DFT results

| compound | system | functional | calculated smallest direct gap [eV] |
|---|---|---|---|
| 1:2 ordered perovskite barium magnesium niobate | at 5 GPa | WC | 3.072 |